{"compound": "H2 adsorbed on aminated monoclinic HfO2 (001) with surface densities of 3.8 bridging NH2 and 3.8 bridging OH per nm²", "system": "molecularly adsorbed at 0.95 per nm²", "method": "r2SCAN+rVV10", "remark": "the surface is metastable, as it has a lower form", "minimum nonbonded H(ads)···Hf(surf) distance [angstrom]": 2.85, "maximum change in H–H bond length upon adsorption [angstrom]": 0.008}